DFT results

HfZn3Al3 (R-3m); SevenNet-0 (machine-learned potential); formation energy -0.13 eV per atom
RbMgAgTe2 (I-4m2); r2SCAN+SOC (remark: doubtful: it includes the strain energy of another functional's geometry); formation energy -0.91 eV per atom
(110)-oriented CoPt3Cu2 surface (Pmm2), 8.7-Å-thick slab; r2SCAN; magnetic moment 0.48 μB per atom
Ir2RhAl8 (Immm); LDA; theoretical band gap 0.00 eV
(11-20)-oriented Ba3Ca surface (P-6m2), 4.2-Å-thick slab; HSE06 (remark: doubtful: it includes the strain energy of another functional's geometry); surface energy 0.32 J/m²
Nb2CSe2 (C2/m); r2SCAN+D3(BJ)-ATM; density of states within about 0.4 eV of the Fermi level 0.242 states/eV per atom
H6NC2OCl (P21/m), C-site P (next to 3 H), 1/8 substitution; HSE06+D3; theoretical widest gap near the Fermi level 3.097 eV; theoretical gap between filled and empty levels 2.150 eV; net spin moment of the cell 1 μB; largest spin moment on one atom 0.237 μB
TiNbSi4 (C2/m), (001) surface, 21.5 Å film; SCAN+rVV10; density of states within about 0.2 eV of the Fermi level 0.403 states/eV per atom